{"compound": "tetragonal CaZnF4", "space_group": "P4/mmm, No. 123", "method": "revPBE", "mixing energy relative to CaF2 and ZnF2 in the Fm-3m structure [meV atom⁻¹]": 22.87}